Computed values

According to r2SCAN, ZnCrO4 in Cmcm has a κ_lat along the a axis at 300 K from the phonon Boltzmann equation in r2SCAN of 6.01 W m⁻¹ K⁻¹, a lattice thermal conductivity along the b axis at 300 K (BTE, r2SCAN) of 3.94 W m⁻¹ K⁻¹, a lattice contribution to the c-axis thermal conductivity at 300 K from Boltzmann transport theory at the r2SCAN level of 3.68 W m⁻¹ K⁻¹, a Λ at κ_cum/κL = 0.5 (r2SCAN phonon BTE, 300 K) of 18.2 nm, an isotopically pure average lattice thermal conductivity at 300 K (r2SCAN, BTE) of 4.59 W m⁻¹ K⁻¹ and a fractional four-phonon contribution to the inverse lifetime of heat-carrying phonons at 300 K from Boltzmann transport theory at the r2SCAN level of 8.2 %.